{"compound": "NbTi2Si2C5", "space_group": "P3m1", "method": "AM05", "electronic density of states near the Fermi level (within about 0.2 eV) [states/eV per atom]": 0.374}
{"compound": "Ni2In3", "space_group": "P-3m1", "method": "DFT (r2SCAN)", "electronic density of states near the Fermi level (within about 0.2 eV) [states/eV per atom]": 0.315}
{"compound": "CoZn", "space_group": "Pmmn", "system": "on the lattice of PdZn", "method": "PBEsol+SOC", "electronic density of states near the Fermi level (within about 0.2 eV) [states/eV per atom]": 0.930, "largest local magnetic moment (spin contribution) [μB]": 1.558, "largest magnitude of the atomic orbital moment μ_L [μB]": 0.118}
{"compound": "LaPtInO6", "space_group": "P312", "system": "on the lattice of LaPtAlO6", "method": "DFT (r2SCAN)", "electronic density of states near the Fermi level (within about 0.2 eV) [states/eV per atom]": 0.830}
{"compound": "In2O", "space_group": "R-3m", "method": "r2SCAN+D3(BJ)", "electronic density of states near the Fermi level (within about 0.2 eV) [states/eV per atom]": 0.190}
{"compound": "TiCu2Al", "space_group": "P63/mmc", "system": "+0.75% biaxial strain in the (0001) plane", "method": "hybrid DFT (HSE06)", "electronic density of states near the Fermi level (within about 0.2 eV) [states/eV per atom]": 0.248}
{"compound": "SrNiPb3", "space_group": "I4mm", "method": "r2SCAN+rVV10", "electronic density of states near the Fermi level (within about 0.2 eV) [states/eV per atom]": 0.384}
{"compound": "Nb3Si2", "space_group": "P4/mbm", "system": "-1.6% biaxial strain in the (100) plane", "method": "LAK", "electronic density of states near the Fermi level (within about 0.2 eV) [states/eV per atom]": 0.598}